Task: estimate the r2SCAN on r2SCAN+rVV10 geometries result for a surface Zr atom (bonded to 6 O, and to N of the adsorbate; 1.5 Å below the adsorbate-free surface's top heavy atom) beside the adsorbed product of the step O-Zr(C5H5)(NMe2)2* + H2O → O-Zr(C5H5)(NMe2)(OH)* + HNMe2 (earlier: ZrCp(NMe2)3 binds at O-H and loses NMe2 as HNMe2) on hydroxylated monoclinic ZrO2(-111), with 4.5 bridging OH per nm² (coverage 0.75 per nm²) (remark: the product may have lower forms).
Answer: Bader charge on Zr in the ground state 2.65 e and Bader charge on core-ionised Zr, counting the hole's positive charge 2.68 e